DFT results

Cs2IrCl4I2 (I4/mmm) by MACE-MPA-0 (machine-learned potential) (remark: doubtful: it relaxed to a cell whose proportions differ from the given one's by over 8%) -> second-order elastic constant C44 4.91 GPa, highest zone-center phonon frequency of the computed cell 287.2 cm⁻¹, Poisson's ratio ν_H in the Hill approximation 0.281, isotropic aggregate V_P 1.920 km s⁻¹, polycrystalline shear wave velocity 1.060 km s⁻¹, Debye temperature from elastic constants 105.2 K
CaZnIn5 (P4/mmm), Na_Ca, 1-in-4 replacement by r2SCAN -> density of electronic states g(E) within roughly 0.4 eV on either side of the Fermi level 0.409 states/eV per atom